r2SCAN gives an In atom (bonded to 5 O; to 6 O without the defect; 3.68 Å from the defect) at an O vacancy holding two H (charge +2; as one H on metal and a hydroxyl; the missing O was bonded to 1 In, 1 Ga and 2 Zn; nearest metals Ga at 1.8 Å, In at 2.1 Å, Zn at 2.4 Å, Zn at 2.5 Å and In at 3.5 Å) in amorphous InGaZnO4 (cooled at 270 K/ps) (remark: such values missed their lab check, which had only other elements; a learned potential made the glass; the sign means little, as η is near 1) a ¹¹⁵In NMR quadrupolar coupling parameter C_Q of -210 MHz and an asymmetry parameter of the nuclear quadrupole interaction of 0.93.